Computed values

1. ZrTaNb2Co2 [Fmm2, no. 42]: r2SCAN total DOS at the Fermi energy calculated with SOC 0.94 per eV per atom, E_coh with spin-orbit coupling 5.94 eV/atom